First-principles data

Within RPBE ΔSCF on r²SCAN+rVV10 geometries, a C atom (in C5H5Ni; bonded to H, 2 C and Ni; one of 5 alike) of reacted NiCp2 (split into C5H5Ni (on N) and C5H5 (on Ti)) on clean (100) surface of TiN (coverage 0.86 per nm²) (remark: not checked against measurements; other products may be lower) is found to have a XPS chemical shift of C 1s vs. C bonded to 4 H in CH<sub>4</sub>(g) (adsorbate-free surface work function added) of -3.37 eV.

A C atom (bonded to 1 N at 1.43 Å and 3 C at 1.64 to 1.69 Å; bonded to the added N; 0.9 Å into the 4H-SiC from the interface at the Si face (0001) of 4H-SiC) at a regular C-C bond with added NH (charge 0; 0.1 Å into the 4H-SiC from the interface at the Si face (0001) of 4H-SiC) in a stack of model 4 of the polar SiO<sub>2</sub>/4H-SiC interfaces was studied in PBEsol ΔSCF on HSE06 geometries (remark: atoms' shifts narrowly missed their lab check; one small model of the interface; a bond of the stack has broken; the named bond stays whole, and another breaks), where its C 1s core-level shift relative to the same atom in the defect-free structure equals 0.87 eV, its C 1s ΔBE, initial-state part (with defect minus without, same atom) equals 0.94 eV and its C 1s chemical shift due to final-state effects, relative to the same atom in the defect-free system equals -0.07 eV.

Within RPBE ΔSCF on r²SCAN+rVV10 geometries, a C atom (in C4F4; bonded to F and 2 C; C-F 1.35 Å, C-C 1.35 to 1.45 Å) of reacted hexafluorobutadiene (split into 2 × F (on Al) and C4F4 (on Al)) on pristine aluminum (111) substrate (coverage 0.91 per nm²) (remark: not checked against measurements; other products may be lower) is found to have a core-level C 1s binding-energy shift (relative to C bonded to 2 C and F in gaseous C4F6, after adding the adsorbate-free surface's work function) of -3.79 eV.

Within r²SCAN ΔSCF on r²SCAN+rVV10 geometries, a C atom (in C4H13N2Si; bonded to 3 H and N; one of 4 alike) of the adsorbed product of the step O-H* + SiH(NMe2)3 → O-SiH(NMe2)2* + HNMe2 on hydroxylated wurtzite ZnO(0001), with 5.6 bridging OH per nm² (coverage 0.92 per nm²) (remark: not checked against measurements; the slab has an unscreened polarization field; the product may have lower forms) is found to have a ΔE<sub>B</sub>(C 1s) relative to gas-phase 3DMAS (C bound to 3 H and N) of -1.63 eV, an initial-state term of the carbon 1s core-level shift (CLS), taking carbon bonded to 3 H and N in an isolated SiH[N(CH₃)₂]₃ molecule as zero of -0.35 eV and a final-state contribution to the C 1s core-level shift vs. C bonded to 3 H and N in gas-phase SiH(NMe2)3 of -1.28 eV.

Within HSE06 ΔSCF on r²SCAN+rVV10 geometries, a C atom (bonded to 2 H and 2 C; C-C 1.52 to 1.54 Å) of intact adsorbed (benzene)(1,3-cyclohexadiene)ruthenium on dehydrated amorphous SiO<sub>2</sub> surface exposing strained silicon atoms and bearing 1.4 free OH groups per square nanometer (coverage 0.69 per nm²) (remark: not checked against measurements; one small patch, and a learned potential made the glass; the surface is metastable, as it has a lower form) is found to have a core-level C 1s binding-energy shift (relative to C bonded to 2 H and 2 C in gaseous Ru(C6H6)(chd)) of 1.16 eV.

Within r²SCAN ΔSCF, the Be-C pair (Be<sub>Ga</sub>–C<sub>O</sub>) in beta-Ga<sub>2</sub>O<sub>3</sub> in C2/m (charge +3, on the Ga site with 6 O at 1.94 to 2.07 Å and the O site with 4 Ga at 1.87 to 2.07 Å, atom: C with 2 O at 1.30 Å and 1 Ga at 2.07 Å, part of the defect) (remark: such values missed their lab check; less sure, as charge may have moved towards the hole) is found to have a C 1s core-level binding energy shift relative to interstitial C in charge state +4 of -3.00 eV and a final-state relaxation contribution to the C 1s BE shift (reference: C interstitial at charge +4) of -0.45 eV.

Within RPBE ΔSCF on r²SCAN+rVV10 geometries, a C atom (bonded to 2 C and Co, and to Mo of the surface) of intact adsorbed dicobalt hexacarbonyl tert-butylacetylene on pristine molybdenum (110) substrate (coverage 0.65 per nm²) (remark: not checked against measurements; partly dissociated, with a bond stretched by over 18%) is found to have a core-level C 1s binding-energy shift (relative to C bonded to 2 C and 2 Co in gaseous CCTBA, after adding the adsorbate-free surface's work function) of -2.33 eV.

Within r²SCAN ΔSCF on r²SCAN+rVV10 geometries, a C atom (bonded to 3 H and Si; one of 3 alike) of intact adsorbed SiMe3(NMe2) on clean (110) surface of InP (coverage 0.68 per nm²) (remark: not checked against measurements) is found to have a C 1s binding energy shift vs. C bound to 3 H and Si in gas-phase DMATMS of -0.19 eV, an initial-state contribution to the C 1s core-level shift relative to C bonded to 3 H and Si in gas-phase SiMe3(NMe2) of 1.10 eV and a final-state (relaxation) part of the C 1s binding-energy shift vs C bound to 3 H and one Si in gaseous (dimethylamino)trimethylsilane of -1.29 eV.

Within PBEsol ΔSCF on r²SCAN geometries, C on O's site next to Sr on Hf's site in HfZrO4 in Pc (polar orthorhombic phase, Hf and Zr in alternate (001) planes, charge 0, on the O site with 2 Zr at 2.04 to 2.16 Å and 1 Hf at 2.13 Å, atom: C with 2 O at 1.50 to 1.51 Å and 2 Zr at 2.12 to 2.25 Å, part of the defect) (remark: such values missed their lab check) is found to have a C 1s BE shift referenced to the carbon-on-oxygen defect with charge -2 of 4.76 eV.

A C atom (bonded to H, 2 C and Mg; C-C 1.42 Å, C-Mg 2.36 Å; one of 5 alike) of intact adsorbed MgCp2 on amorphous Al<sub>2</sub>O<sub>3</sub> with a surface fluorine density of 7.2 nm⁻² (coverage 0.90 per nm²) was studied in r²SCAN ΔSCF on r²SCAN+rVV10 geometries (remark: not checked against measurements; one small patch, and a learned potential made the glass; the surface is metastable, as it has a lower form; partly dissociated, with a bond stretched by over 18%; a bond of the surface opens), where its C 1s core-level shift with respect to C bound to H, 2 C and Mg in gas-phase magnesocene equals 0.24 eV, its C 1s initial-state shift with respect to C bound to H, 2 C and Mg in the gas-phase MgCp2 molecule equals 0.93 eV and its CLS_FS of C 1s with respect to C bonded to H, 2 C and Mg in gaseous MgCp2 equals -0.69 eV.

The Be-Cl pair (Be<sub>Si</sub>–Cl<sub>C</sub>) in 4H-SiC in P6<sub>3</sub>mc (4H polytype, charge +1, on the C site with 4 Si at 1.89 Å and the Si site with 4 C at 1.89 to 1.90 Å, atom: C with 1 Be at 1.80 Å and 3 Si at 1.85 Å, 1.8 Å from the defect) was studied in PBEsol ΔSCF on r²SCAN geometries (remark: such values missed their lab check), where its carbon 1s core-electron binding energy minus its value at the same site in the defect-free lattice equals -0.44 eV and its C 1s XPS chemical shift vs. the mean of all carbon sites in the defect-free crystal equals -0.41 eV.

A C atom (in CH3; bonded to 3 H, and to 2 Cu of the surface) of the adsorbed product of the step AlMe3 → AlMe2* + Me* on pristine copper (100) substrate (coverage 0.99 per nm²) was studied in RPBE ΔSCF on r²SCAN+rVV10 geometries (remark: not checked against measurements; the product may have lower forms), where its ΔBE(C 1s) vs. C bonded to 3 H and Al in AlMe3(g) (adsorbate-free surface work function added) equals -1.68 eV.

A C atom (bonded to O and 3 C) of intact adsorbed tBuOH on a-HfO<sub>2</sub> (6.7 OH/nm²) (coverage 0.84 per nm²) was studied in HSE06 ΔSCF on r²SCAN+rVV10 geometries (remark: not checked against measurements; one small patch, and a learned potential made the glass), where its core-level C 1s binding-energy shift (relative to C bonded to O and 3 C in gaseous tBuOH) equals -0.28 eV.

Within PBEsol ΔSCF on r²SCAN+rVV10 geometries, a C atom (in C4H11NSi; bonded to 3 H and C; 1.7 Å above the adsorbate-free surface's top heavy atom) of reacted SiH3(NEt2) (split into C4H11NSi (on O and Ru) and 2 × H (on Ru)) on (0001) face of ruthenium with 25% of its hcp hollows filled by oxygen in a 2×2 superstructure (coverage 0.99 per nm²) (remark: not checked against measurements; other products may be lower) is found to have a core-level C 1s binding-energy shift (relative to C bonded to 3 H and C in gaseous SiH3(NEt2), after adding the adsorbate-free surface's work function) of -0.79 eV.

Within HSE06 ΔSCF on r²SCAN+rVV10 geometries, a C atom (in C9H17N2Zr; bonded to 3 H and N; C-N 1.45 Å; one of 2 alike) of the adsorbed product of the step O-H* + ZrCp(NMe2)3 → O-Zr(C5H5)(NMe2)2* + HNMe2 on hydroxylated monoclinic ZrO2(001), with 7.5 bridging OH per nm² (coverage 0.93 per nm²) (remark: not checked against measurements; the product may have lower forms) is found to have a C 1s CLS w.r.t. C coordinated to 3 H and 1 N in the free CpZr(NMe2)3 molecule of -1.00 eV.

A C atom (bonded to 3 H and C; one of 2 alike) of intact adsorbed iPrOH on clean (110) surface of In<sub>0.5</sub>Ga<sub>0.5</sub>As (coverage 0.69 per nm²) was studied in HSE06 ΔSCF on r²SCAN+rVV10 geometries (remark: not checked against measurements; the alloy is an ordered stand-in), where its core-level C 1s binding-energy shift relative to C bonded to 3 H and C in gaseous iPrOH, a mean over 2 such atoms equals -0.48 eV.

Within r²SCAN ΔSCF on r²SCAN+rVV10 geometries, a C atom (bonded to 3 H and O) of intact adsorbed MeOH on clean (10-10) surface of GaN (coverage 1.01 per nm²) (remark: not checked against measurements; at best metastable, as a reacted form is lower) is found to have a C 1s BE shift referenced to C with 3 H and one O as bonded neighbours in methanol vapour of -0.35 eV, an initial-state part of the C 1s shift (relative to C bonded to 3 H and O in gaseous MeOH) of 1.43 eV and a final-state (screening) part of the C 1s shift (relative to C bonded to 3 H and O in gaseous MeOH) of -1.78 eV.

Within HSE06 ΔSCF on r²SCAN+rVV10 geometries, a C atom (bonded to 3 H and In; one of 3 alike) of intact adsorbed InMe3 on hydroxylated anatase TiO<sub>2</sub> (001) facet with 4.7 singly coordinated OH groups per nm² (coverage 0.78 per nm²) (remark: not checked against measurements; the real surface's full reconstruction is left out) is found to have a C 1s BE shift relative to C coordinated to 3 H and one In in trimethylindium (TMI) vapor of -0.84 eV.

Within r²SCAN ΔSCF on r²SCAN+rVV10 geometries, a C atom (in C4H12NSi; bonded to 3 H and N; C-N 1.47 Å) of reacted SiMe2(NMe2)2 (split into C4H12NSi (on Ta) and C2H6N (on Ta)) on bare θ-TaN(0001), ending in Ta (coverage 1.12 per nm²) (remark: not checked against measurements; the surface is metastable, as it has a lower form; other products may be lower) is found to have an E<sub>B</sub>(C 1s) + Φ(adsorbate-free surface) − E<sub>B</sub>(C 1s, C bonded to 3 H and N in SiMe2(NMe2)2 gas) of -0.30 eV, an initial-state part of the C 1s shift (relative to C bonded to 3 H and N in gaseous SiMe2(NMe2)2, after adding the adsorbate-free surface's work function) of 2.03 eV and a final-state (screening) part of the C 1s shift (relative to C bonded to 3 H and N in gaseous SiMe2(NMe2)2, after adding the adsorbate-free surface's work function) of -2.33 eV.

Within HSE06 ΔSCF on r²SCAN+rVV10 geometries, a C atom (in C4H10AlO; bonded to 3 H and Al) of the adsorbed product of the step AlMe2(OiPr) → AlMe(OiPr)* + Me* on pristine (0001) facet of β-phase Si<sub>3</sub>N<sub>4</sub> (coverage 0.67 per nm²) (remark: not checked against measurements; the surface is metastable, as it has a lower form; the product may have lower forms) is found to have a C 1s BE shift from the gas-phase DMAI value for C with bonds to 3 H and Al of -0.71 eV.

Within r²SCAN ΔSCF on r²SCAN+rVV10 geometries, a C atom (in C2H6Al; bonded to 3 H and Al; one of 2 alike) of the adsorbed product of the step O-H* + AlMe3 → O-AlMe2* + CH4 on (OH + H)/Si<sub>0.5</sub>Ge<sub>0.5</sub>(100) (Si–OH and Ge–H on each dimer, alternate sides of the row) (coverage 0.82 per nm²) (remark: not checked against measurements; one random arrangement of the alloy; the product may have lower forms) is found to have a C 1s binding energy shift relative to C bonded to 3 H and Al in gas-phase trimethylaluminum of -0.86 eV, an initial-state component of the C 1s chemical shift with respect to C with one Al and 3 H neighbours in trimethylaluminium vapour of 0.48 eV and a screening (final-state) component of the C 1s XPS shift relative to C bonded to 3 H and Al in free Al(CH3)3 molecules of -1.34 eV.

A C atom (bonded to H and 2 C, and to Ir of the surface; C-C 1.44 to 1.48 Å, C-surface Ir 2.21 Å) of intact adsorbed (1,3-cyclohexadiene)(methylcyclopentadienyl)iridium on pristine iridium (111) substrate (coverage 0.98 per nm²) was studied in r²SCAN ΔSCF on r²SCAN+rVV10 geometries (remark: not checked against measurements; partly dissociated, with a bond stretched by over 18%), where its core-level C 1s binding-energy shift (relative to C bonded to H, 2 C and Ir in gaseous Ir(MeCp)(chd), 1.42, 1.43 and 2.27 Å from its heavy neighbours, after adding the adsorbate-free surface's work function) equals -0.34 eV, its initial-state part of the C 1s shift (relative to C bonded to H, 2 C and Ir in gaseous Ir(MeCp)(chd), 1.42, 1.43 and 2.27 Å from its heavy neighbours, after adding the adsorbate-free surface's work function) equals 2.03 eV and its final-state (screening) part of the C 1s shift (relative to C bonded to H, 2 C and Ir in gaseous Ir(MeCp)(chd), 1.42, 1.43 and 2.27 Å from its heavy neighbours, after adding the adsorbate-free surface's work function) equals -2.37 eV.

A C atom (in C2H3O2; bonded to 2 O and C, and to C of the surface) of reacted acetic acid (split into C2H3O2 (on C) and H (on C)) on clean diamond(100)-(2×1) surface with symmetric dimers (coverage 0.99 per nm²) was studied in PBEsol ΔSCF on r²SCAN+rVV10 geometries (remark: not checked against measurements; other products may be lower), where its C 1s BE shift (reference: C attached to C and 2 O in AcOH vapor) equals -1.99 eV.

Within all-electron r²SCAN ΔSCF on r²SCAN+rVV10 geometries, a C atom (bonded to O and 2 C) of gaseous phenol (isolated molecule) is found to have a shift in C 1s core ionisation energy relative to carbon attached to 4 H in CH<sub>4</sub> gas of 1.19 eV.